## Zr3GeO8 (space group P-43m)
DFT (PBEsol) results
electron effective mass m*: 2.05 m₀